{"formula": "TlLu6Sc5O18", "sg": "Pm", "xc": "HSE06", "net magnetic moment [μB per atom]": 0.00}
{"formula": "cadmium metaborate", "sg": "C2/c, No. 15", "xc": "HSE06", "net magnetic moment [μB per atom]": 0.00}
{"formula": "Na2UTiO6", "sg": "R3", "xc": "r²SCAN", "net magnetic moment [μB per atom]": 0.00}
{"formula": "Cs2 F6 Mo1 Tl1", "sg": "Fm-3m, No. 225", "xc": "r²SCAN", "net magnetic moment [μB per atom]": 0.30}